Simulation summary

According to r2SCAN meta-GGA, Ta2RuAu (I4/mmm) has a net magnetic moment μ of 0.00 μB per atom.
According to r2SCAN meta-GGA, TiV7O16 (No. 6) has a net magnetic moment μ of 0.29 μB per atom.
According to r2SCAN meta-GGA, Be3AsN (No. 161) has a net magnetic moment μ of 0.00 μB per atom.
According to HSE06 hybrid DFT, TlCaPb2SnV3O12 (P-1) has a net magnetic moment μ of 0.00 μB per atom.
At the r2SCAN meta-GGA level, Ti6O11 (No. 12) shows a net magnetic moment μ of 0.00 μB per atom.
At the HSE06 hybrid DFT level, Cd15Ga16GeO16N16 (No. 1) shows a net magnetic moment μ of 0.00 μB per atom.
According to r2SCAN+rVV10, NaHf8Cu4Si8As4Te2Se2Cl (No. 139) has a net magnetic moment μ of 0.00 μB per atom.
According to r2SCAN meta-GGA, NiBe (Pm-3m) (remark: the magnetic order is undecided) has a net magnetic moment μ of 0.04 μB per atom.
At the r2SCAN meta-GGA level, Ba2LaCu3O7 (Pmmm) shows a net magnetic moment μ of 0.00 μB per atom.
According to rev-vdW-DF2, GaO (gallium(II) oxide) (No. 166) has a net magnetic moment μ of 0.00 μB per atom.
At the r2SCAN meta-GGA level, Li3CoN2 (No. 72) shows a net magnetic moment μ of 0.00 μB per atom.
At the r2SCAN meta-GGA level, W2Co3Si Laves phase (remark: the magnetic order is undecided) shows a net magnetic moment μ of 0.14 μB per atom.